HSE06 run on Sn2AuPd8 [#2] finished: density of states within about 0.4 eV of the Fermi level = 0.312 states/eV per atom
HSE12s+SOC run on TiCu2Al [Fm-3m], Re substituting for Cu, 25% Re finished: density of states within about 0.4 eV of the Fermi level = 0.393 states/eV per atom
TPSS run on A15 AlV3, point defect In(Al), 1 in 8 finished: density of states within about 0.4 eV of the Fermi level = 1.434 states/eV per atom
LDA run on Mo2V2Se7Te [Cm], neutral Se vacancy (site 6 of 7), 24-atom cell finished: density of states within about 0.4 eV of the Fermi level = 0.339 states/eV per atom, net spin moment of the cell = 0.000 μB, largest spin moment on one atom = 0.000 μB
HSE06 run on Cr5Mo4 [#139], neutral point defect V(Cr) (8-fold site), 27-atom cell finished: density of states within about 0.4 eV of the Fermi level = 0.513 states/eV per atom
r²SCAN run on WNb4C2N3 [#156], point defect F(C) (site 1 of 2), 1 in 8 finished: density of states within about 0.4 eV of the Fermi level = 0.252 states/eV per atom
vdW-DF3-opt2 run on BiAu3Sr4 [#139], point defect Ag(Au) (site 1 of 2), 1 in 15 finished: density of states within about 0.4 eV of the Fermi level = 0.497 states/eV per atom
PBEsol run on Pt7Ag6 [R-3m], neutral Ag-on-Pt antisite (6-fold site), 52-atom cell finished: density of states within about 0.4 eV of the Fermi level = 0.524 states/eV per atom
r²SCAN run on SnAg2GeTe4 [#42], neutral point defect V(Sn), 32-atom cell finished: density of states within about 0.4 eV of the Fermi level = 0.389 states/eV per atom
HSE06 run on Ir7Si [#225], neutral point defect B(i), 32-atom cell finished: density of states within about 0.4 eV of the Fermi level = 0.495 states/eV per atom
SG4 run on BaSrRhGe [R3m], Ca substituting for Sr, 1 in 7 finished: density of states within about 0.4 eV of the Fermi level = 0.915 states/eV per atom
BEEF-vdW run on BaCo2S3 [Cmcm], Se substituting for S (4-fold site), 1 in 12 finished: density of states within about 0.4 eV of the Fermi level = 0.944 states/eV per atom, spin polarisation near the Fermi level = -6.84 %, net spin moment of the cell = 14.13 μB, largest spin moment on one atom = 1.518 μB
HSE06 run on Zr5Sn4 [P63/mcm] finished: density of states within about 0.4 eV of the Fermi level = 0.443 states/eV per atom
HSE06 run on Al [Fm-3m] finished: density of states within about 0.4 eV of the Fermi level = 0.342 states/eV per atom
optB88-vdW run on Ga3Rh4Hf [#123] finished: density of states within about 0.4 eV of the Fermi level = 0.373 states/eV per atom
HSEsol run on Nb4O5 [#137] finished: density of states within about 0.4 eV of the Fermi level = 0.175 states/eV per atom